Computed values

formula; space group; method; result
RbSb(SO₄)F₂; Pna2₁; r2SCAN; "mean atoms-in-molecules (AIM) charge on Rb 0.93 e; mean atoms-in-molecules (AIM) charge on Sb 2.20 e; mean atoms-in-molecules (AIM) charge on S 4.05 e; mean atoms-in-molecules (AIM) charge on O -1.42 e; mean atoms-in-molecules (AIM) charge on F -0.76 e"
CaMgAl; Imma; r2SCAN; "mean atoms-in-molecules (AIM) charge on Ca 1.27 e; mean atoms-in-molecules (AIM) charge on Mg 0.95 e; mean atoms-in-molecules (AIM) charge on Al -2.21 e"
TiIrSi; Pnma; r2SCAN; "mean atoms-in-molecules (AIM) charge on Ti 1.51 e; mean atoms-in-molecules (AIM) charge on Ir -2.08 e; mean atoms-in-molecules (AIM) charge on Si 0.57 e"
MgO; P42/mnm; r2SCAN; "mean atoms-in-molecules (AIM) charge on Mg 1.73 e; mean atoms-in-molecules (AIM) charge on O -1.73 e"
BaP₂S₆; C2/c; r2SCAN+rVV10; "mean atoms-in-molecules (AIM) charge on Ba 1.57 e; mean atoms-in-molecules (AIM) charge on P 1.69 e; mean atoms-in-molecules (AIM) charge on S -0.83 e"
Cs₃CuBr₅; I422; r2SCAN+U+rVV10; "mean atoms-in-molecules (AIM) charge on Cs 0.84 e; mean atoms-in-molecules (AIM) charge on Cu 0.80 e; mean atoms-in-molecules (AIM) charge on Br -0.67 e"
La₂Au₂Sb; P4/mbm; r2SCAN+rVV10; "mean atoms-in-molecules (AIM) charge on La 1.57 e; mean atoms-in-molecules (AIM) charge on Au -1.19 e; mean atoms-in-molecules (AIM) charge on Sb -0.77 e"
Cu₉Ga₂Al; P4/mmm; r2SCAN; "mean atoms-in-molecules (AIM) charge on Cu -0.23 e; mean atoms-in-molecules (AIM) charge on Ga 0.24 e; mean atoms-in-molecules (AIM) charge on Al 1.63 e"
BaMg₁₀Au₂; Fmmm; r2SCAN; "mean atoms-in-molecules (AIM) charge on Ba 0.99 e; mean atoms-in-molecules (AIM) charge on Au -2.92 e"
LiRh(SO₄)₂; C2/m; r2SCAN; "mean atoms-in-molecules (AIM) charge on Li 0.93 e; mean atoms-in-molecules (AIM) charge on Rh 1.55 e; mean atoms-in-molecules (AIM) charge on S 4.06 e; mean atoms-in-molecules (AIM) charge on O -1.33 e"
La₆IrBr₁₀; P1̄; r2SCAN+rVV10; "mean atoms-in-molecules (AIM) charge on La 1.68 e; mean atoms-in-molecules (AIM) charge on Ir -2.71 e; mean atoms-in-molecules (AIM) charge on Br -0.74 e"
Mg₂Co₁₂P₇; P6̄; r2SCAN; "mean atoms-in-molecules (AIM) charge on Mg 1.69 e; mean atoms-in-molecules (AIM) charge on Co 0.10 e; mean atoms-in-molecules (AIM) charge on P -0.66 e"
K₄Au₆S₅; P6̄2c; r2SCAN+rVV10; "mean atoms-in-molecules (AIM) charge on K 0.83 e; mean atoms-in-molecules (AIM) charge on Au -0.01 e; mean atoms-in-molecules (AIM) charge on S -0.65 e"
yttrium scandate; P6₃/mmc; r2SCAN; "mean atoms-in-molecules (AIM) charge on Y 2.25 e; mean atoms-in-molecules (AIM) charge on Sc 2.07 e; mean atoms-in-molecules (AIM) charge on O -1.44 e"
Ag₅Au₆Ga; Immm; r2SCAN; "mean atoms-in-molecules (AIM) charge on Ag 0.21 e; mean atoms-in-molecules (AIM) charge on Au -0.29 e; mean atoms-in-molecules (AIM) charge on Ga 0.70 e"
Sr₂Pt₆SiAs; R3̄m; r2SCAN; "mean atoms-in-molecules (AIM) charge on Sr 1.49 e; mean atoms-in-molecules (AIM) charge on Pt -0.78 e; mean atoms-in-molecules (AIM) charge on Si 1.60 e; mean atoms-in-molecules (AIM) charge on As 0.08 e"
Ca₁₃Y₆F₄₃; R3; r2SCAN; "mean atoms-in-molecules (AIM) charge on Ca 1.71 e; mean atoms-in-molecules (AIM) charge on Y 2.32 e; mean atoms-in-molecules (AIM) charge on F -0.84 e"
Pt₄CuGa; C2/m; r2SCAN; "mean atoms-in-molecules (AIM) charge on Pt -0.34 e; mean atoms-in-molecules (AIM) charge on Cu 0.40 e; mean atoms-in-molecules (AIM) charge on Ga 0.95 e"
Ti₂V₂O₇; P1; r2SCAN+U; "mean atoms-in-molecules (AIM) charge on Ti 2.31 e; mean atoms-in-molecules (AIM) charge on V 1.95 e; mean atoms-in-molecules (AIM) charge on O -1.22 e"
SmHoNCl₃; C2/m; r2SCAN+rVV10; "mean atoms-in-molecules (AIM) charge on Sm 2.04 e; mean atoms-in-molecules (AIM) charge on Ho 1.99 e; mean atoms-in-molecules (AIM) charge on N -1.77 e; mean atoms-in-molecules (AIM) charge on Cl -0.75 e"
Fe₃Ni₄Pt₄; Immm; r2SCAN; "mean atoms-in-molecules (AIM) charge on Fe 0.75 e; mean atoms-in-molecules (AIM) charge on Ni 0.16 e; mean atoms-in-molecules (AIM) charge on Pt -0.72 e"
CsYAs2S7; C2; r2SCAN+rVV10; "mean atoms-in-molecules (AIM) charge on Cs 0.86 e; mean atoms-in-molecules (AIM) charge on Y 2.04 e; mean atoms-in-molecules (AIM) charge on As 1.18 e; mean atoms-in-molecules (AIM) charge on S -0.75 e"
MgTi₂NiIr₂Al₂; P4̄m2; r2SCAN; "mean atoms-in-molecules (AIM) charge on Mg 1.56 e; mean atoms-in-molecules (AIM) charge on Ti 1.39 e; mean atoms-in-molecules (AIM) charge on Ni -0.55 e; mean atoms-in-molecules (AIM) charge on Ir -3.59 e; mean atoms-in-molecules (AIM) charge on Al 1.70 e"
Pr₄Y₁₁S₂₂; C2/m; r2SCAN; "mean atoms-in-molecules (AIM) charge on Pr 1.94 e; mean atoms-in-molecules (AIM) charge on Y 2.03 e; mean atoms-in-molecules (AIM) charge on S -1.37 e"